Simulation summary

Within the study of a defect (r2SCAN+rVV10, against HSE06's band edges), a Si_As center in CuAu-I ordered In0.5Ga0.5As [P-4m2] is found to have a formation energy of the defect with the Fermi level at mid-gap, under growth conditions that favour it of 0.77 eV.
CrAs [P6_3/mmc] was studied in DFT-r2SCAN, where its magnetic moment equals 0.00 μ_B/atom. When CrAs (zincblende, F-43m) is measured, the saturation moment per atom is 1.5 μB (film, 300 K, epitaxial on GaAs(001), field in plane, SQUID magnetometry).